According to r2SCAN meta-GGA, an In atom (neighbours O at 2.06, 2.13, 2.20 and 2.21 Å; H at 1.77 Å; nearest metal Zn at 3.24 Å; 1.77 Å from the defect) at an O vacancy holding two H (charge +2; as one H on metal and a hydroxyl; the missing O was bonded to 4 In; nearest metals In at 2.1 Å, In at 2.3 Å, In at 2.3 Å, In at 2.7 Å and Zn at 3.7 Å) in amorphous indium-zinc oxide (2:1 In:Zn) (remark: such values missed their lab check, which had only other elements; a learned potential made the glass) has a quadrupole coupling C_Q of ¹¹⁵In of -241 MHz and a field-gradient asymmetry η of 0.17.